Within PBE, Mn6FeNi7 (space group #123) (-3% (001) biaxial strain) is found to have a lattice constant a of 2.842 Å, a lattice constant c of 21.35 Å, a density of 7.666 g/cm³, a mean distance to the nearest neighbour of 2.520 Å, a shortest distance from Fe to its first shell of neighbours of 2.493 Å and a longest distance from Fe to its first shell of neighbours of 2.493 Å.
Ti3MoN2 (space group #44) (-3% (100) biaxial strain) was studied in r2SCAN, where its lattice constant a equals 4.305 Å, its lattice constant b equals 4.051 Å, its lattice constant c equals 8.338 Å, its density equals 6.112 g/cm³, its mean distance to the nearest neighbour equals 2.021 Å and its shortest distance from Ti to its first shell of neighbours equals 1.975 Å.
Within PBEsol, SrCaRu2O6 (space group #121) (-3% [110] uniaxial strain) is found to have a lattice constant a of 5.351 Å, a lattice constant c of 7.949 Å, a density of 6.218 g/cm³, a mean distance to the nearest neighbour of 2.050 Å, a shortest distance from O to its first shell of neighbours of 1.928 Å and a longest distance from O to its first shell of neighbours of 1.990 Å.
ZnSn2O3 (space group #129) was studied in rev-vdW-DF2, where its lattice constant a equals 3.904 Å, its lattice constant c equals 13.63 Å, its density equals 5.608 g/cm³ and its mean distance to the nearest neighbour equals 2.174 Å.
Measurements on unstrained SiO2 (high-quartz, P6222) find a = 5.038, c = 5.46 Å. Measurements on unstrained SiO2 (β-quartz, P6222) find a density of 2.53 g/cm³ (high-temperature form). Within PBE, high quartz (silica) (-0.75% [0001] uniaxial strain) is found to have a lattice constant a of 5.121 Å, a lattice constant c of 5.543 Å, a density of 2.377 g/cm³, a mean distance to the nearest neighbour of 1.622 Å, a shortest distance from Si to its first shell of neighbours of 1.622 Å and a longest distance from Si to its first shell of neighbours of 1.622 Å.
Within PBEsol, VW3 (space group Cmmm) (+1% biaxial strain in the (001) plane) is found to have a lattice constant a of 3.143 Å, a lattice constant b of 4.480 Å, a lattice constant c of 8.638 Å, a density of 16.45 g/cm³, a mean distance to the nearest neighbour of 2.646 Å and a shortest distance from W to its first shell of neighbours of 2.622 Å.
Within r2SCAN, SrMn2BiO6 (space group #107) is found to have a lattice constant a of 5.459 Å, a lattice constant c of 7.786 Å, a density of 7.193 g/cm³, a mean distance to the nearest neighbour of 2.030 Å, a shortest distance from Sr to its first shell of neighbours of 2.680 Å and a longest distance from Sr to its first shell of neighbours of 2.815 Å.
Within PBEsol, MgAl3 (space group Cmmm) is found to have a lattice constant a of 5.810 Å, a lattice constant b of 8.164 Å, a lattice constant c of 2.955 Å, a density of 2.494 g/cm³, a mean distance to the nearest neighbour of 2.905 Å and a shortest distance from Mg to its first shell of neighbours of 2.905 Å.
Within r2SCAN, Ge3Si (space group #115) is found to have a lattice constant a of 3.967 Å, a lattice constant c of 5.606 Å, a density of 4.630 g/cm³ and a mean distance to the nearest neighbour of 2.419 Å.
Pb3Se2Te (space group #12) was studied in LDA, where its lattice constant a equals 18.99 Å, its lattice constant b equals 4.353 Å, its lattice constant c equals 8.700 Å, its density equals 8.613 g/cm³, its mean distance to the nearest neighbour equals 3.035 Å and its β of the conventional cell equals 103.4 °.
copper indium oxide (space group #156) (+3% [0001] uniaxial strain) was studied in PBEsol, where its lattice constant a equals 3.408 Å, its lattice constant c equals 5.502 Å, its density equals 6.312 g/cm³, its mean distance to the nearest neighbour equals 2.058 Å, its shortest distance from O to its first shell of neighbours equals 2.000 Å and its longest distance from O to its first shell of neighbours equals 2.237 Å.
Within PBE, PdAu6AgIn2 (space group P3m1) (at 4 GPa) is found to have a lattice constant a of 4.506 Å, a lattice constant c of 11.33 Å, a density of 13.55 g/cm³, a mean distance to the nearest neighbour of 2.724 Å, a shortest distance from Pd to its first shell of neighbours of 2.737 Å and a longest distance from Pd to its first shell of neighbours of 3.138 Å.
Within PBEsol, Ir2CoAl3 (space group #12) (+1.2% [010] uniaxial strain) is found to have a lattice constant a of 12.46 Å, a lattice constant b of 4.208 Å, a lattice constant c of 7.201 Å, a density of 11.30 g/cm³, a mean distance to the nearest neighbour of 2.505 Å and a shortest distance from Al to its first shell of neighbours of 2.474 Å.
Cr2Si (space group #164) (-1.6% (11-20) biaxial strain) was studied in PBE (remark: doubtful), where its lattice constant a equals 4.046 Å, its lattice constant c equals 4.877 Å, its density equals 6.253 g/cm³, its mean distance to the nearest neighbour equals 2.418 Å, its shortest distance from Cr to its first shell of neighbours equals 2.407 Å and its longest distance from Cr to its first shell of neighbours equals 2.942 Å.
TiSiC2 (space group P63mc) was studied in PBE, where its lattice constant a equals 3.238 Å, its lattice constant c equals 10.41 Å, its density equals 3.512 g/cm³ and its mean distance to the nearest neighbour equals 1.925 Å.
In experiments on HfSiO4 (tetragonal, I41/amd), the density is 7 g/cm³ (298 K). hafnium silicate (space group #187) was studied in r2SCAN, where its lattice constant a equals 5.809 Å, its lattice constant c equals 9.411 Å, its density equals 3.267 g/cm³, its mean distance to the nearest neighbour equals 1.694 Å, its shortest distance from O to its first shell of neighbours equals 1.607 Å and its longest distance from O to its first shell of neighbours equals 1.936 Å.